Sr2Ta2Ir4Ga [C2/m] by r²SCAN => electronic density of states near the Fermi level (within about 0.2 eV) 0.470 states/eV per atom
KCuCl3 [Pm-3m] by GGA-PBE => electronic density of states near the Fermi level (within about 0.2 eV) 0.320 states/eV per atom
NiFe2 [I4/mmm] by GGA-PBE => electronic density of states near the Fermi level (within about 0.2 eV) 0.805 states/eV per atom, Fermi-surface average of vF 3.582 10⁵ m/s, electron spin polarization in an energy window around EF -40.16 %, maximum spin magnetic moment on a single atom 2.545 Bohr magnetons
Sn2PbSi5 [Cmm2] by WC => electronic density of states near the Fermi level (within about 0.2 eV) 0.093 states/eV per atom
Rh (rhodium), at 15 gigapascals by PBE+SOC => electronic density of states near the Fermi level (within about 0.2 eV) 1.281 states/eV per atom, Fermi-surface average of vF 6.060 10⁵ m/s
face-centered cubic tantalum by revPBE => electronic density of states near the Fermi level (within about 0.2 eV) 1.229 states/eV per atom, Fermi-surface average of vF 5.467 10⁵ m/s, total energy with respect to the body-centered cubic phase 226.4 meV per atom
VW2SiGe5 [Cm] by r²SCAN+SOC => electronic density of states near the Fermi level (within about 0.2 eV) 0.328 states/eV per atom
InGa2As2Sb [P3m1], ε_biax = +1% in the (10-10) plane by PBE+D3 (remark: doubtful) => electronic density of states near the Fermi level (within about 0.2 eV) 0.025 states/eV per atom
Ti2NbCN2 [Immm] by r²SCAN+rVV10 => electronic density of states near the Fermi level (within about 0.2 eV) 0.351 states/eV per atom
La4TiCAs4 [P-6m2] by GGA-PBEsol (remark: doubtful) => electronic density of states near the Fermi level (within about 0.2 eV) 0.334 states/eV per atom
ordered Ta0.5Nb0.5N [Pmm2], ε_biax = +3% in the (001) plane by GGA-PBEsol => electronic density of states near the Fermi level (within about 0.2 eV) 0.052 states/eV per atom, strain-induced change in total energy 44.05 meV per atom, mean in-plane stress σ∥ (positive = tensile) 21.20 GPa
rock-salt TiC [Fm-3m] by AM05 => electronic density of states near the Fermi level (within about 0.2 eV) 0.150 states/eV per atom
FeMoPBi [Pm], in the unit cell of FeMoPSb by r²SCAN => electronic density of states near the Fermi level (within about 0.2 eV) 0.684 states/eV per atom, electron spin polarization in an energy window around EF -9.14 %, maximum spin magnetic moment on a single atom 1.573 Bohr magnetons
fluorite-type PtSn2 [Fm-3m], -0.8% biaxial strain in the (001) plane by GGA-PBE => electronic density of states near the Fermi level (within about 0.2 eV) 0.367 states/eV per atom, Fermi-surface average of vF 8.714 10⁵ m/s, strain-induced change in total energy 0.963 meV per atom, mean in-plane stress σ∥ (positive = tensile) -0.934 GPa
Sc3CoB2C2 [Imm2], -0.5% biaxial strain in the (010) plane by GGA-PBEsol => electronic density of states near the Fermi level (within about 0.2 eV) 0.644 states/eV per atom, strain-induced change in total energy 0.464 meV per atom, mean in-plane stress σ∥ (positive = tensile) -1.278 GPa
AgCuAl [P3m1], at 3 gigapascals by r²SCAN => electronic density of states near the Fermi level (within about 0.2 eV) 0.288 states/eV per atom, Fermi-surface average of vF 9.518 10⁵ m/s
ScTi3C4 [Cmmm], ε_biax = +3% in the (010) plane by LDA => electronic density of states near the Fermi level (within about 0.2 eV) 0.276 states/eV per atom
WCo2Al [Fm-3m] by GGA-PBEsol => electronic density of states near the Fermi level (within about 0.2 eV) 1.048 states/eV per atom, Fermi-surface average of vF 2.142 10⁵ m/s, electron spin polarization in an energy window around EF -46.20 %, maximum spin magnetic moment on a single atom 0.830 Bohr magnetons
AuGaSe2 [P3m1] by GGA-PBE => electronic density of states near the Fermi level (within about 0.2 eV) 0.294 states/eV per atom, Fermi-surface average of vF 3.355 10⁵ m/s
TaZrN2 [P3m1], at 1.5 gigapascals by GGA-PBE => electronic density of states near the Fermi level (within about 0.2 eV) 0.715 states/eV per atom, Fermi-surface average of vF 2.899 10⁵ m/s
FePtB2 [Pmc21] by TPSS (remark: doubtful: the average over energy may be far from the value at the Fermi level itself, and can even change the other way) => electronic density of states near the Fermi level (within about 0.2 eV) 0.395 states/eV per atom
hexagonal ditantalum nitride [P-31m] by GGA-PBEsol => electronic density of states near the Fermi level (within about 0.2 eV) 0.343 states/eV per atom
RhPt2Al [P3m1], at 10 gigapascals by GGA-PBEsol => electronic density of states near the Fermi level (within about 0.2 eV) 0.788 states/eV per atom, Fermi-surface average of vF 4.401 10⁵ m/s
Sr2CuCrO4 [P4/mmm] by GGA-PBE (remark: not the ground state) => electronic density of states near the Fermi level (within about 0.2 eV) 0.337 states/eV per atom, electron spin polarization in an energy window around EF 67.21 %, maximum spin magnetic moment on a single atom 2.836 Bohr magnetons